Calculated properties

monoclinic Ca2 Pt9 Y1 (C2/m, No. 12) by HSEsol -> average DOS within approximately ±0.4 eV of the Fermi level 0.493 states/eV per atom
rhombohedral Cr1 Cu2 S8 Ti3 (R-3m, No. 166), sulfur-site tellurium (next to 1 Cu and 3 Ti), 1 in 16 by DFT-HSE06 (remark: not the ground state) -> average DOS within approximately ±0.4 eV of the Fermi level 0.188 states/eV per atom, maximum local spin moment 2.994 μB
orthorhombic Mo5 Ta7 (Cmmm, No. 65) by HISS -> average DOS within approximately ±0.4 eV of the Fermi level 0.665 states/eV per atom
Sc8SnSb5 (I-4) by DFT-PBEsol -> average DOS within approximately ±0.4 eV of the Fermi level 0.916 states/eV per atom
tetragonal Fe2 Ge1 P1 Y1 (I4mm, No. 107), phosphorus-site arsenic, 1 in 5 by DFT-r2SCAN -> average DOS within approximately ±0.4 eV of the Fermi level 0.610 states/eV per atom
FeNiTe, sheet by DFT-HSE06 (remark: doubtful: the cell's symmetry or starting geometry may have kept it from a lower structure) -> average DOS within approximately ±0.4 eV of the Fermi level 0.322 states/eV per atom, spin polarization near the Fermi level -33.02 %, maximum local spin moment 3.328 μB
tetragonal Ge3 Ir4 La2 Ti1 (P-4m2, No. 115), neutral iridium vacancy (site 2 of 3), 30-atom cell by AM05 -> average DOS within approximately ±0.4 eV of the Fermi level 0.718 states/eV per atom
rhombohedral Ir1 Ni3 Y2 (R-3m, No. 166), neutral nickel antisite on the yttrium site, 24-atom cell by DFT-PBEsol -> average DOS within approximately ±0.4 eV of the Fermi level 0.890 states/eV per atom
orthorhombic Mo2 Nb1 Rh1 (Ama2, No. 40) by HISS -> average DOS within approximately ±0.4 eV of the Fermi level 0.763 states/eV per atom
tetragonal Mo1 O6 Sn2 (P4<sub>2</sub>/mnm, No. 136), oxygen-site sulfur (site 1 of 2), 1 in 24 by DFT-PBEsol (remark: doubtful: the moment doesn't fit the electron count, so bands are partly filled on this k-mesh) -> average DOS within approximately ±0.4 eV of the Fermi level 0.340 states/eV per atom, spin polarization near the Fermi level 22.96 %, total magnetic moment per cell 4.785 μB, maximum local spin moment 0.753 μB
trigonal Al8 C16 Sb1 Ti23 (P3m1, No. 156) by DFT-PBEsol -> average DOS within approximately ±0.4 eV of the Fermi level 0.334 states/eV per atom
cubic Ni5 Pd1 Te8 (F-43m, No. 216) by DFT-r2SCAN -> average DOS within approximately ±0.4 eV of the Fermi level 0.577 states/eV per atom
trigonal Ca2 Cu2 Mg1 (P-3m1, No. 164), magnesium-site lead, 1 in 6 by AM05 -> average DOS within approximately ±0.4 eV of the Fermi level 0.664 states/eV per atom
cubic Al16 Pt7 Ti6 (Fm-3m, No. 225), titanium-site zirconium, 1 in 6 by r2SCAN+SOC -> average DOS within approximately ±0.4 eV of the Fermi level 0.280 states/eV per atom
L12 CrPt<sub>3</sub>, chromium-site cobalt, 1 in 8 by DFT-PBEsol -> average DOS within approximately ±0.4 eV of the Fermi level 1.206 states/eV per atom, spin polarization near the Fermi level 38.26 %, maximum local spin moment 2.714 μB
AlB2-type ThSi<sub>2</sub>, neutral thorium vacancy, 24-atom cell by DFT-PBEsol (remark: doubtful) -> average DOS within approximately ±0.4 eV of the Fermi level 0.629 states/eV per atom